DFT results

We ran PBEsol on CsPdH3 (space group P63/mmc) and found that its lowest Γ-point phonon frequency excluding acoustic modes (imaginary reported as negative) is 33.26 cm⁻¹.
We ran N12 on MgInP (space group P3m1) and found that its volume is 21.3 Å³ per atom.
We ran r²SCAN on ScSnO2 (space group R-3m) and found that its phonon contribution to the basal-plane electrical resistivity at 300 K is 8.017 μΩ·cm, its phonon contribution to the c-axis resistivity at 300 K is 434.8 μΩ·cm, its EPC constant λ is 0.496 and its mean free path le of conduction electrons at 300 K is 16.75 nm.
When V2Nb2MoWP6 (space group R3) is calculated with LAK, the density of states within about 0.4 eV of the Fermi energy is 0.447 states/eV per atom.
When barium aluminate (space group P6322) (+3.6% shear strain between [1-100] and [0001]) is calculated with r²SCAN, the static dielectric constant is 11.2.
When unstrained ZnGeN2 (Pna21) is measured, the band gap is 3.4 eV (photoluminescence). When chalcopyrite zinc germanium nitride (+1% biaxial strain in the (001) plane) is calculated with PBE0, the computed minimum direct band gap is 3.587 eV.
In experiments on ScRh (Pm-3m), the band gap is 0 eV (CsCl type, a metal, no gap). When CsCl-type ScRh is calculated with LDA, the computed bandgap is 0.00 eV.
When ScZn5 (space group F-43m) is calculated with r²SCAN, the volume is 15.6 Å³ per atom.
We ran PBEsol on Ti3MoRu2 (space group P4/mmm) and found that its volume is 14.5 Å³ per atom.
We ran r²SCAN on Ag2ZnPbSe4 (space group I-4) and found that its ΔHf is -0.36 eV/atom.
When VPd2Pt (space group P4/mmm) is calculated with MACE-MPA-0 (machine-learned potential) (remark: without LO-TO splitting), the top zone-centre optical mode is 215 cm⁻¹.
When Mg2Zn2S3Se (space group Pm) (+0.8% uniaxial strain along [010]) is calculated with r²SCAN, the lowest Γ-point phonon frequency excluding acoustic modes (imaginary reported as negative) is 67.43 cm⁻¹, the average ε∞ is 4.700 and the static refractive index n(0) averaged over directions is 2.168.